DFT results

| Formula | Theory | Result |
|---|---|---|
| Σ17(410) copper grain boundary with carbon in interstice 3 and sulfur replacing the host atom at the compact site | PET-MAD (a learned potential) | segregation energy per point defect -0.622 eV; GB energy 0.199 J m-2; GB expansion e_GB 0.954 Å |
| Σ5(310) grain boundary in copper with sulfur occupying interstice 1 and oxygen replacing the host atom at the spacious site | PET-MAD (a learned potential) | segregation energy per point defect -0.802 eV; GB energy -0.327 J m-2; GB expansion e_GB 1.44 Å |
| a Σ5(310) grain boundary in Cu with O in hole 1 and O in hole 2 | r2SCAN meta-GGA | segregation energy per point defect -1.32 eV; GB energy -1.13 J m-2; GB expansion e_GB 1.27 Å |
| Ru (202̄3) grain boundary with O at interstitial site 1, substitutional S at the loose site and a vacancy at the tight site | r²SCAN (our DFT code, on a learned potential's structure, coarse mesh) | segregation energy per point defect -2.21 eV; GB energy -0.109 J m-2 |
| a Σ5 twist (100) grain boundary in Mo with O in hole 1 | PET-MAD (a learned potential) | segregation energy per point defect -1.58 eV; GB energy 1.59 J m-2; GB expansion e_GB 0.225 Å |
| a Σ3 twist (110) grain boundary in Mo with C in hole 2 | r²SCAN (VASP, on a learned potential's structure, coarse mesh) | segregation energy per point defect -1.10 eV; GB energy -0.111 J m-2 |
| Σ19(116) grain boundary in Mo with S for its roomy atom and S for its tight atom | PET-MAD (a learned potential) | segregation energy per point defect -1.75 eV; GB energy 0.0388 J m-2; GB expansion e_GB 1.13 Å |
| 2-fold supercell of the (101̄3) grain boundary in ruthenium with one expanded site and one compressed site left vacant | PET-MAD (a learned potential) | segregation energy per point defect 0.183 eV; GB energy 2.38 J m-2; GB expansion e_GB 0.589 Å |
| a Σ13(510) grain boundary in Cu with S for its roomy atom | PET-MAD (a learned potential) | segregation energy per point defect -0.691 eV; GB energy 0.589 J m-2; GB expansion e_GB 0.786 Å |
| Σ = 3 (112) boundary in molybdenum with the atom at its spacious site removed (2-fold cell) | PET-MAD (a learned potential) | segregation energy per point defect -0.187 eV; GB energy 2.20 J m-2; GB expansion e_GB 0.447 Å |
| B-decorated Σ3(111) GB in Rh (interstitial position 1) | PET-MAD (a learned potential) | segregation energy per point defect -0.132 eV; GB expansion e_GB 0.903 Å |
| Σ11(332) GB in Cu with two C interstitials (sites 1 and 2) in a 2× supercell | PET-MAD (a learned potential) | segregation energy per point defect -0.53 eV; GB energy 0.485 J m-2; GB expansion e_GB 0.346 Å |
| a Σ11(113) grain boundary in Ir with H in hole 1 and H in hole 2 and O for its roomy atom and Si for its tight atom, in a 2-fold cell | PET-MAD (a learned potential) | segregation energy per point defect -0.455 eV; GB energy -0.736 J m-2; GB expansion e_GB 1.55 Å |
| Σ5(310) grain boundary in Cu with its roomy atom taken out and its tight atom taken out, in a 2-fold cell | PET-MAD (a learned potential) | segregation energy per point defect -0.805 eV; GB expansion e_GB 0.344 Å |
| Σ17(530) grain boundary in Co, second form, with S in hole 1 and B in hole 2 and P for its tight atom | PET-OMATPES (a learned potential) | segregation energy per point defect -1.81 eV; GB energy -0.931 J m-2; GB expansion e_GB 0.884 Å |
| a Σ11(113) grain boundary in Cu with H in hole 1 and B for its roomy atom | PET-MAD (a learned potential) | segregation energy per point defect -0.409 eV; GB energy -0.895 J m-2; GB expansion e_GB 1.22 Å |
| a (10-12) grain boundary in Ru with S for its roomy atom | r2SCAN meta-GGA | segregation energy per point defect -0.909 eV; GB energy 0.154 J m-2; GB expansion e_GB 1.14 Å; specific resistance γ_R 0.6981 fΩ m² |
| Σ5(310) Co grain boundary (variant 2) interstitially doped with H (site 1) and B (site 3) | r2SCAN meta-GGA | segregation energy per point defect -0.949 eV; GB expansion e_GB 0.417 Å; specific resistance γ_R 0.9265 fΩ m² |
| a Σ3(111) grain boundary in Co with B in hole 1, in a 9-fold cell | r²SCAN (VASP, mesh ang: 24) | segregation energy per point defect -0.166 eV; GB energy 0.121 J m-2 |
| Ru (101̄1) GB with F_i (site 1) + Si_Ru (tight site) | PET-MAD (a learned potential) | segregation energy per point defect -0.656 eV; GB energy -1.20 J m-2; GB expansion e_GB 2.15 Å |
| a (10-11) grain boundary in Ru with C in hole 1 and its roomy atom taken out and its tight atom taken out, in a 2-fold cell | PET-MAD (a learned potential) | segregation energy per point defect -0.389 eV; GB expansion e_GB 0.848 Å |
| Σ5(310) grain boundary in Cu with C in hole 1 and C in hole 3 and O for its roomy atom, in a 2-fold cell | PET-MAD (a learned potential) | segregation energy per point defect -0.295 eV; GB energy 0.598 J m-2; GB expansion e_GB 0.862 Å |
| Ir Σ27(115) GB with interstitial B at site 1 and with S and Si substituting for Ir at the expanded and compressed sites respectively | r2SCAN meta-GGA | segregation energy per point defect -1.67 eV; GB energy -0.419 J m-2; GB expansion e_GB 1.24 Å; specific resistance γ_R 1.009 fΩ m² |
| Σ3(111) grain boundary in Ir with H at interstitial sites 2 and 3 (2-fold supercell) | r²SCAN (our DFT code, relaxing) | segregation energy per point defect -0.416 eV; GB energy -0.874 J m-2; GB expansion e_GB 0.603 Å |